First-principles data

Formula  Space group  System  Method  Remark  Result
rock-salt PbSe  Fm-3m  interstitial As  r2SCAN+rVV10 with HSE06 band edges  a lower state may be missing; spin-orbit coupling matters here, and is left out; a charge may not be stable; this method missed its lab check  transition level above valence band (+3/+1) 0.14 eV; transition level below conduction band (+3/+1) 0.58 eV
ordered In₀.₅Al₀.₅P  P4̄m2  interstitial chlorine (Clᵢ)  r2SCAN with HSE06 band edges  a lower state may be missing; a charge may not be stable  transition level above valence band (+1/0) 1.23 eV; transition level below conduction band (+1/0) 1.03 eV; transition level above valence band (0/-1) 1.44 eV; transition level below conduction band (0/-1) 0.82 eV